Al2GaB3N6 in P31m, (10-10) surface, 12.8 Å film
functional: PBEsol
surface energy: 0.9 J/m2

VMoMnFeAl in R3m, (11-20) slab, film thickness 8.1 Å
functional: HISS
remark: doubtful: it includes the strain energy of another functional's geometry
surface energy: 3.1 J/m2

W5Mo7 in C2/m, (100) surface, 6.7 Å film
functional: EAM (force field)
surface energy: 2.4 J/m2

intermetallic LaInAl in P-6m2, (11-20) slab, film thickness 11.9 Å
functional: PBEsol
surface energy: 1.1 J/m2